Simulation summary

[MS1] VSn2S6 [R-3]: mean density of states in a window of roughly ±0.2 eV centred on EF = 0.338 states/eV per atom
[DFT (r2SCAN)] hexagonal Sr2NiPd [P63/mmc]: mean density of states in a window of roughly ±0.2 eV centred on EF = 0.562 states/eV per atom, spin polarization near the Fermi level = -6.24 %, shear modulus (VRH average) = 11.13 GPa, Hill Young's modulus EH = 29.36 GPa, C11 = 70.60 GPa, C12 = 29.70 GPa
[HSE06+D3(BJ)] monoclinic cuprous telluride [C2/m]: mean density of states in a window of roughly ±0.2 eV centred on EF = 0.166 states/eV per atom
[AM05] CaIn2Sb [P4/mmm]: mean density of states in a window of roughly ±0.2 eV centred on EF = 0.430 states/eV per atom
[DFT (r2SCAN)] Sn2Te2Se [Cmc21], -0.75% uniaxial strain along [100]: mean density of states in a window of roughly ±0.2 eV centred on EF = 0.472 states/eV per atom
[hybrid DFT (HSE06)] hexagonal ScTaPt4Ga2 [P-6m2], fixed ScTaNi4Ga2 cell: mean density of states in a window of roughly ±0.2 eV centred on EF = 0.292 states/eV per atom
[SCAN+rVV10] TiNb2Si2 [P4/mbm], -0.75% biaxial strain in the (001) plane: mean density of states in a window of roughly ±0.2 eV centred on EF = 0.258 states/eV per atom
[hybrid DFT (HSE06)] CuAuSn [I4/mmm], +2.4% uniaxial strain along [100]: mean density of states in a window of roughly ±0.2 eV centred on EF = 0.248 states/eV per atom, E_strain = 3.179 meV atom⁻¹, uniaxial stress σ (positive in tension) = 2.238 GPa
[DFT (LDA)] tetragonal Fe6TlGe [P4/mmm]: mean density of states in a window of roughly ±0.2 eV centred on EF = 0.710 states/eV per atom, spin polarization near the Fermi level = -67.37 %, maximum spin magnetic moment on a single atom = 2.390 Bohr magnetons
[rVV10] SbBSe [R-3m]: mean density of states in a window of roughly ±0.2 eV centred on EF = 0.156 states/eV per atom, shear modulus (VRH average) = 19.89 GPa, Hill Young's modulus EH = 52.67 GPa, C11 = 110.4 GPa, C12 = 57.67 GPa, C13 = 15.89 GPa
[DFT (LDA)] tetragonal TaTiNb4Ge4 [P4/m]: mean density of states in a window of roughly ±0.2 eV centred on EF = 0.562 states/eV per atom
[r²SCAN+SOC] tetragonal Co2VSi2 [I4/mmm] (remark: doubtful: a missing or small moment may come from starting with too little spin, or none): mean density of states in a window of roughly ±0.2 eV centred on EF = 0.585 states/eV per atom
[OFR2] tetragonal FeAu8 [I4/mmm]: mean density of states in a window of roughly ±0.2 eV centred on EF = 0.533 states/eV per atom, spin polarization near the Fermi level = -49.71 %, maximum spin magnetic moment on a single atom = 3.104 Bohr magnetons
[hybrid DFT (HSE06)] tetragonal SmAgAuGa2 [P4/nmm]: mean density of states in a window of roughly ±0.2 eV centred on EF = 0.433 states/eV per atom, spin polarization near the Fermi level = 7.59 %, maximum spin magnetic moment on a single atom = 5.911 Bohr magnetons
[DFT (LDA)] Pt3TeSe3S2 [Cm]: mean density of states in a window of roughly ±0.2 eV centred on EF = 0.205 states/eV per atom
[DFT-PBEsol] BaRh2Sn [P63/mmc], -2% biaxial strain in the (10-10) plane: mean density of states in a window of roughly ±0.2 eV centred on EF = 0.643 states/eV per atom, E_strain = 7.034 meV atom⁻¹, mean in-plane stress σ∥ (positive = tensile) = -2.426 GPa
[MS-PBEl] Sc2FeAl4Si2 [I4/mmm]: mean density of states in a window of roughly ±0.2 eV centred on EF = 0.442 states/eV per atom
[DFT (r2SCAN)] trigonal ZrTaSTe3 [P3m1]: mean density of states in a window of roughly ±0.2 eV centred on EF = 0.610 states/eV per atom
[DFT (LDA)] HfPt2Se3Te3 [P3m1]: mean density of states in a window of roughly ±0.2 eV centred on EF = 0.282 states/eV per atom
[DFT (r2SCAN)] tetragonal Hg2Zn2S3Te [P4mm]: mean density of states in a window of roughly ±0.2 eV centred on EF = 0.139 states/eV per atom
[DFT (LDA)] tetragonal CaIr2Sn7 [I4/mmm]: mean density of states in a window of roughly ±0.2 eV centred on EF = 0.421 states/eV per atom
[rSCAN] PdTe5 [C2/m], -1% biaxial strain in the (001) plane: mean density of states in a window of roughly ±0.2 eV centred on EF = 0.161 states/eV per atom
[optPBE-vdW] tetragonal Au5Zn3 [P4/mmm], under an applied pressure of 20 GPa: mean density of states in a window of roughly ±0.2 eV centred on EF = 0.230 states/eV per atom
[DFT-PBEsol] hexagonal Nb4InSnC2 [P-6m2]: mean density of states in a window of roughly ±0.2 eV centred on EF = 0.481 states/eV per atom, shear modulus (VRH average) = 93.81 GPa, Hill Young's modulus EH = 238.2 GPa, C11 = 285.2 GPa, C12 = 97.64 GPa, C13 = 128.2 GPa
[r²SCAN+rVV10] trigonal TiMoS2Se2 [P3m1], uniaxial strain ε = -1.5% along [11-20]: mean density of states in a window of roughly ±0.2 eV centred on EF = 0.219 states/eV per atom
[TASK] tetragonal NaLi2CrO4 [I-42m], under an applied pressure of 2.5 GPa: mean density of states in a window of roughly ±0.2 eV centred on EF = 0.500 states/eV per atom, spin polarization near the Fermi level = 100 %, maximum spin magnetic moment on a single atom = 1.111 Bohr magnetons
[OFR2] trigonal LiHf2Cl6 [P-31m], under an applied pressure of 1.5 GPa: mean density of states in a window of roughly ±0.2 eV centred on EF = 0.763 states/eV per atom
[HSE12s] VCo2Pb [Fm-3m]: mean density of states in a window of roughly ±0.2 eV centred on EF = 0.286 states/eV per atom, spin polarization near the Fermi level = 25.12 %, maximum spin magnetic moment on a single atom = 2.579 Bohr magnetons
[DFT (r2SCAN)] B2 CoGa, (111) in-plane biaxial strain of -1.5%: mean density of states in a window of roughly ±0.2 eV centred on EF = 0.600 states/eV per atom, average band velocity magnitude at EF = 2.685 10⁵ m/s, E_strain = 6.704 meV atom⁻¹, mean in-plane stress σ∥ (positive = tensile) = -6.390 GPa
[HSEsol] rhombohedral IrCo2Ni2Al5 [R3m]: mean density of states in a window of roughly ±0.2 eV centred on EF = 0.192 states/eV per atom, spin polarization near the Fermi level = 47.92 %, maximum spin magnetic moment on a single atom = 1.424 Bohr magnetons
[DFT-PBEsol] Ba2IrCuO6 [I4/m], +3% biaxial strain in the (100) plane (remark: doubtful: a missing or small moment may come from starting with too little spin, or none): mean density of states in a window of roughly ±0.2 eV centred on EF = 1.054 states/eV per atom, maximum spin magnetic moment on a single atom = 0.000 Bohr magnetons, E_strain = 13.46 meV atom⁻¹
[DFT (r2SCAN)] HfTi3CrC5 [R3m]: mean density of states in a window of roughly ±0.2 eV centred on EF = 0.306 states/eV per atom